Relaxed structures from a DFT study of these cases:
- a (100) superlattice of anatase TiO2 and SnO2; 3 and 1 cation planes in turn, stress-free
- rutile SnO2; stress-free

They can include metastable forms, forms that only their symmetry keeps from distorting, and reference structures, such as a clean host or a free molecule. Many lattices were held, and may come from another functional. Learned potentials proposed many of the starting structures, and made any amorphous part.

A crystal, started in the anatase structure (SnTi3O8), relaxed in PBEsol with the lattice free:
{"group": "Pmma", "cell": {"a": 3.854, "b": 7.57, "c": 9.845}, "sites": [["O", "2e", 0.25, 0, 0.3417], ["O", "2e", 0.25, 0, 0.9196], ["O", "2f", 0.25, 0.5, 0.3385], ["O", "2f", 0.25, 0.5, 0.9231], ["O", "4k", 0.25, 0.2535, 0.5801], ["O", "4k", 0.25, 0.2616, 0.1785], ["Sn", "2e", 0.25, 0, 0.1325], ["Ti", "2f", 0.25, 0.5, 0.1213], ["Ti", "4k", 0.25, 0.2564, 0.3833]]}

A crystal, started in the anatase structure (SnTi3O8), relaxed in r2SCAN+rVV10 with the lattice free:
{"group": "Pmma", "cell": {"a": 3.852, "b": 7.585, "c": 9.786}, "sites": [["O", "2e", 0.25, 0, 0.342], ["O", "2e", 0.25, 0, 0.9184], ["O", "2f", 0.25, 0.5, 0.3382], ["O", "2f", 0.25, 0.5, 0.922], ["O", "4k", 0.25, 0.2537, 0.5808], ["O", "4k", 0.25, 0.2604, 0.1768], ["Sn", "2e", 0.25, 0, 0.1321], ["Ti", "2f", 0.25, 0.5, 0.122], ["Ti", "4k", 0.25, 0.256, 0.3824]]}

A crystal, started in the anatase structure (SnTi3O8), relaxed in LDA with the lattice free:
{"group": "Pmma", "cell": {"a": 3.82, "b": 7.518, "c": 9.759}, "sites": [["O", "2e", 0.25, 0, 0.3426], ["O", "2e", 0.25, 0, 0.9194], ["O", "2f", 0.25, 0.5, 0.3377], ["O", "2f", 0.25, 0.5, 0.9226], ["O", "4k", 0.25, 0.254, 0.5806], ["O", "4k", 0.25, 0.2611, 0.1784], ["Sn", "2e", 0.25, 0, 0.1328], ["Ti", "2f", 0.25, 0.5, 0.1219], ["Ti", "4k", 0.25, 0.2562, 0.3831]]}
